Computed values

Within rev-vdW-DF2//r2SCAN+rVV10, the reaction O-AlMeCl* + NH3 → O-AlMe(NH2)* + HCl (co-reactant's ligand exchange; following O-H* + AlMe2Cl → O-AlMeCl* + CH4; the grafted Al is bonded to one O and one OH of the surface) on low-cristobalite SiO₂(101) carrying 4.9 single (Q³) SiOH groups per 100 Å² (1.63 nm² cell) (remark: not checked against measurements) is found to have a reaction energy from separated reactants to separated products at the most favorable site found of 0.75 eV.
Within rev-vdW-DF2//r2SCAN+rVV10, the etch step *HfF5 + *O + HF(g) + HF(g) → *HfF5-F + *O-H + HF(g) (HF splitting its H-F bond over HfF5 and O, with a second HF as the proton's relay) on amorphous HfO2 with 6.7 F per nm² (at a site where one Hf atom starts bonded to F at 1.89, F at 2.06, F at 2.09, F at 2.15, F at 2.16, O at 1.96 Å, 1.19 nm² cell) (remark: not checked against measurements; an adsorbed atom ends beneath the surface; one patch of a glass that a learned potential made; one site of one small amorphous model; the surface is metastable, as it has a lower form) is found to have a reaction energy from the separated reactants to the separated products, at the best site found of -0.67 eV.
the surface step CH₂CH* → CH₂* + CH* on Al-terminated ZrAl₃(110) with the D0₂₃ structure was studied in r2SCAN+rVV10//rev-vdW-DF2 (remark: not checked against measurements), where its ΔE_rxn (species adsorbed separately) equals -0.58 eV.
Within RPBE//rev-vdW-DF2, the reaction cyclo[C(CH3)(NCH3)N(CH3)Si]* → SiC(CH3)(NCH3)2* on Ni/Si-terminated NiSi(010) (axes b < a < c) (remark: not checked against measurements; a bond is so stretched that an adsorbate may be little more than its pieces; the surface itself rearranges; a pose that displaces a surface atom is lower) is found to have a ΔE_rxn (species adsorbed separately) of -0.01 eV.
Within rev-vdW-DF2, the reaction CH2CHCH* → C2H2* + CH2* on Al-terminated Ni2Al3(10-11) (remark: not checked against measurements) is found to have a ΔE_rxn (species adsorbed separately) of -0.35 eV.
SiH₃N(CH₃)₂* → SiH₂N(CH₃)₂* + H* on Co/Si-terminated CoSi₂(110) was studied in r2SCAN+rVV10//rev-vdW-DF2 (remark: not checked against measurements; an adsorbed state has a lower form, perhaps behind a barrier), where its ΔE_rxn (species adsorbed separately) equals -0.95 eV.
Within r2SCAN+rVV10//rev-vdW-DF2, the reaction CO* → C* + O* on Ru/Si-terminated CsCl-type RuSi(110) precovered with 14.4 Si per nm² (0.97 nm² cell) (remark: not checked against measurements; an adsorbed state may be short-lived; the surface itself rearranges) is found to have a ΔE_rxn (species adsorbed separately) of -2.29 eV.
the reaction CH₃C(CH)(CH₃)NH₂* + O* → CH₃C(C)(CH₃)NH₂* + OH* on the W(110) surface was studied in RPBE//rev-vdW-DF2 (remark: not checked against measurements), where its ΔE_rxn (species adsorbed separately) equals 0.53 eV.
the reaction Al(CH3CH(CH2)CH3)* → Al* + CH3CH(CH2)CH3* on Al/Cu-terminated η2-CuAl(001) (axes b < c < a) was studied in rev-vdW-DF2 (remark: this method puts whole depositions too far uphill), where its ΔE_rxn (species adsorbed separately) equals -0.25 eV.
Within RPBE//rev-vdW-DF2, CH₃CH₂OH* → CH₃CH₂O* + H* on acac-precovered Mo(110) (2.3 acac/nm²) (1.75 nm² cell, acac: acetylacetonate) (remark: not checked against measurements; the layer has a lower arrangement that the search missed) is found to have a ΔE_rxn (species adsorbed separately) of -1.06 eV.
The reaction O-H* + O-SiH2I* → (O)2SiH2* + HI (later ligand exchange; following O-H* + SiH2I2 → O-SiH2I* + HI; the grafted Si is bonded to one O of the surface) on amorphous InGaZnO₄ with 6.9×10¹⁴ OH/cm² (1.16 nm² cell) was studied in RPBE//r2SCAN+rVV10 (remark: not checked against measurements; one patch of a glass that a learned potential made), where its reaction energy including product desorption equals 0.00 eV, its surface reaction energy excluding product desorption equals 0.01 eV and its energy cost of desorbing the gaseous product from the surface equals -0.02 eV.
Within HSE06-D3(BJ)//r2SCAN+rVV10, the etch step (*N)(*O)2Si(NH2) + HCl(g) → (*O)2SiCl(NH2) + *NH (HCl breaking the Si-N back bond) on NH₂/OH/NH-terminated a-Si₂N₂O (1.7, 3.4 and 3.4 groups/nm², respectively) (at the Si that starts bonded to O at 1.63, O at 1.64, N at 1.71 and N at 1.72 Å, whose 1.72 Å bond breaks, 1.18 nm² cell) (remark: not checked against measurements; one patch of a glass that a learned potential made; one site of one small amorphous model; the surface is metastable, as it has a lower form) is found to have an energy change on forming the product from the separated reactants at the most favourable site identified of -0.05 eV.
Within r2SCAN on r2SCAN+rVV10 geometries, the reaction Si-H + HCl → Si-Cl + H2 of one molecule with one Si-H bond in hydrogenated amorphous silicon carbonitride (SiCN:H) with 21% H (modelled as Si46N32C26H28) (at one 1.49 Å bond picked for a low transition state, with the attacked Si bonded to 1 H and 3 C, and the leaving H to 1 Si) (remark: the same calculation in r2SCAN+rVV10 missed its lab check on reaction energies; the glass is a bond-switching model; this glass's gap and easiest reactions may be those of defects) is found to have an energy change on reaction (starting from the free gas and the empty glass, by-product lost to the gas phase, negative if energetically favoured) of -0.81 eV.
the reaction Hf(CH3O)(MeCp)2(NH)* → Hf(CH3O)(MeCp)2* + NH* on Hf/N-terminated HfN(100) was studied in optB88-vdW//rev-vdW-DF2 (remark: this method puts whole depositions too far uphill), where its ΔE_rxn (species adsorbed separately) equals 1.09 eV.
The reaction InCl3(g) → InCl2* + Cl* (dissociative adsorption; the two halves go to neighbouring atoms of two dimers in one row) at whichever two nearby dimer atoms give the lowest path (bare Ge and bare Ge) on clean Ge(001)-(2×1) (2.56 nm² cell) was studied in RPBE//r2SCAN+rVV10 (remark: not checked against measurements; a state with two lone dangling bonds may have a lower, spin-polarized form; other bonds change too), where its energy of the product relative to the separated reactants equals -1.50 eV.
Within optB88-vdW//rev-vdW-DF2, the reaction TiCp2* + H* → Ti(Cp)* + CpH* on Si/Ti-terminated Ti5Si3(0001) (remark: this method puts whole depositions too far uphill; the program warned about an electronic state) is found to have a ΔE_rxn (species adsorbed separately) of 1.17 eV.